LiVSi2N4 (P63/mmc)
functional: DFT-HSE06
computed band gap: 0.41 eV

Na2CdSiO4 (Pc)
functional: DFT-HSE06
computed band gap: 4.19 eV

Sn$_7$GeO$_{16}$ (Immm)
functional: DFT-r2SCAN
net magnetic moment: 0.00 μB per atom

Al4Ge3O12 (P21212)
functional: DFT-r2SCAN
volume: 9.7 Å³ per atom

Ti6Al2O (Fm-3m), interstitial H
functional: a hydrogen-like model (on r²SCAN's band mass)
remark: a hydrogen-like estimate
defect's donor level, below the conduction-band bottom: 0.00 eV
defect's deepest level, from the nearer band edge: 0.00 eV

Ca3Te2Se (P63/mmc), (10-10) surface
functional: r²SCAN+rVV10
surface energy: 0.60 J/m²

W$_4$Si$_8$N$_{16}$F (P6$_3$/mmc)
functional: DFT-r2SCAN
bulk modulus: 171 GPa

TiIr$_7$ (Fm$\bar{3}$m)
functional: DFT-r2SCAN
net magnetic moment: 0.00 μB per atom